a-HfO2 functionalized with OH at 6.7 groups/nm², surface Hf atom (bonded to 6 O, and to F of the adsorbate; 3.3 Å below the adsorbate-free surface's top heavy atom; one of 2 alike) beside intact adsorbed TaF5, surface coverage 0.84 nm⁻² by HSE06 ΔSCF on r2SCAN+rVV10 geometries (remark: its lab check passed, but had no case like this; one small patch, and a learned potential made the glass; its calibration, in a metal, may not carry over; less sure for a transition metal in a compound) => Hf 4f7/2 BE (vs. E_vac of the adsorbate-free surface, one-point calibration to experiment) 20.78 eV